Simulation summary

(101) surface of α-cristobalite SiO2 with a single-silanol density of 4.9 nm⁻², Si atom (in Cl4H2NSi2; bonded to N, Cl and Si, and to O of the surface) of the adsorbed product of the step O-Si(SiCl3)Cl2* + NH3 → O-Si(SiCl3)Cl(NH2)* + HCl (earlier: Si2Cl6 binds at O-H and loses Cl as HCl; SiCl3 = trichlorosilyl), θ = 0.61 nm⁻²
functional: HSE06 ΔSCF on r²SCAN+rVV10 geometries
remark: not checked against measurements; the product may have lower forms
ΔBE(Si 2p3/2) vs. Si bonded to 3 Cl and Si in Si2Cl6(g): -1.03 eV

amorphous InGaZnO4 surface at a coverage of 6.9 OH per nm², Si atom (in a molecule with no bond to the surface; bonded to N and 3 C) of intact adsorbed SiMe3(NMe2), θ = 0.86 nm⁻²
functional: r²SCAN ΔSCF on r²SCAN+rVV10 geometries
remark: not checked against measurements; one small patch, and a learned potential made the glass; the surface is metastable, as it has a lower form
ΔBE(Si 2p3/2) vs. Si bonded to N and 3 C in Me3SiNMe2(g): -0.45 eV
initial-state part of the Si 2p3/2 shift (relative to Si bonded to N and 3 C in gaseous SiMe3(NMe2)): 0.50 eV
final-state (screening) part of the Si 2p3/2 shift (relative to Si bonded to N and 3 C in gaseous SiMe3(NMe2)): -0.95 eV

amorphous Al2O3 surface at a coverage of 7.2 OH per nm², Si atom (bonded to H and 3 N) of intact adsorbed SiH(NMe2)3, θ = 0.90 nm⁻²
functional: r²SCAN ΔSCF on r²SCAN+rVV10 geometries
remark: not checked against measurements; one small patch, and a learned potential made the glass; the surface is metastable, as it has a lower form
core-level Si 2p3/2 binding-energy shift (relative to Si bonded to H and 3 N in gaseous SiH(NMe2)3): 0.89 eV
initial-state part of the Si 2p3/2 shift (relative to Si bonded to H and 3 N in gaseous SiH(NMe2)3): 1.76 eV
final-state (screening) part of the Si 2p3/2 shift (relative to Si bonded to H and 3 N in gaseous SiH(NMe2)3): -0.87 eV

(0001) face of beta-Si3N4 bearing 6.0 NH2 and 6.0 NH species per square nanometre, Si atom (in C5H15N2Si; bonded to 2 N and C, and to N of the surface) of the adsorbed product of the step N-H* + SiMe2(NMe2)2 → N-SiMe(NMe2)2* + CH4, θ = 0.67 nm⁻²
functional: r²SCAN ΔSCF on r²SCAN+rVV10 geometries
remark: not checked against measurements; the product may have lower forms
Si 2p3/2 core-level shift (CLS) referenced to Si with 2 N and 2 C bonded neighbours in an isolated SiMe2(NMe2)2 molecule: -0.91 eV
initial-state part of the Si 2p3/2 shift (relative to Si bonded to 2 N and 2 C in gaseous SiMe2(NMe2)2): 0.01 eV
final-state (screening) part of the Si 2p3/2 shift (relative to Si bonded to 2 N and 2 C in gaseous SiMe2(NMe2)2): -0.92 eV

p(2×2) asymmetric-dimer reconstruction of clean Si(100), Si atom (in C2H6ClSi; bonded to 2 C and Cl, and to Si of the surface) of reacted SiMe2Cl2 (split into C2H6ClSi (on Si) and Cl (on Si)), θ = 0.85 nm⁻²
functional: PBEsol ΔSCF on r²SCAN+rVV10 geometries
remark: not checked against measurements; other products may be lower
core-level Si 2p3/2 binding-energy shift (relative to Si bonded to 2 C and 2 Cl in gaseous SiMe2Cl2): -2.26 eV

bare Ru(0001) surface, Si atom (in SiH; bonded to H, and to 3 Ru of the surface) of the adsorbed product of the step SiH3* → SiH2* + H* (earlier: SiH4 dissociates at its bond to H), θ = 0.99 nm⁻²
functional: PBEsol ΔSCF on r²SCAN+rVV10 geometries
remark: not checked against measurements; the product may have lower forms
Si 2p3/2 binding energy shift relative to Si bonded to 4 H in gas-phase SiH4, with the work function of the adsorbate-free surface added: -2.92 eV

hydroxylated (-111) surface of monoclinic HfO2 with 2.3 terminal and 2.3 bridging OH groups per nm², Si atom (in Cl3Si; bonded to 3 Cl, and to 2 O of the surface) of reacted SiCl4 (split into Cl3Si (on Hf and O) and Cl (on Hf)), θ = 0.76 nm⁻²
functional: r²SCAN ΔSCF on r²SCAN+rVV10 geometries
remark: not checked against measurements; other products may be lower
silicon 2p3/2 core-electron binding energy shift (ΔCEBE) from Si bonded to 4 Cl in gaseous SiCl4: -1.67 eV
initial-state part of BE(Si 2p3/2) − BE(2p3/2 of Si bonded to 4 Cl in SiCl4 gas): -0.46 eV
screening contribution to the Si 2p3/2 binding energy shift with respect to Si bound to 4 Cl atoms in gaseous SiCl4: -1.21 eV

bare Cu(111) surface, Si atom (bonded to O and 3 C) of intact adsorbed SiMe3(OMe), θ = 1.14 nm⁻²
functional: PBEsol ΔSCF on r²SCAN+rVV10 geometries
remark: not checked against measurements; the hole is probably overscreened in this small cell
core-level Si 2p3/2 binding-energy shift (relative to Si bonded to O and 3 C in gaseous SiMe3(OMe), after adding the adsorbate-free surface's work function): -0.31 eV